Simulation summary

compound; functional; a [Å]; volumetric mass density [g/cm3]; average nearest-neighbor distance ⟨d_NN⟩ [Å]; average bond length from Mn to its 4 closest atoms [Å]; experiment
zincblende manganese telluride; hybrid DFT (HSE06); 6.419; 4.584; 2.780; 2.780; "a = 6.338 Å (α, zinc blende, 298 K); MnTe (hexagonal, P63/mmc): density = 6 g/cm³ (298 K)"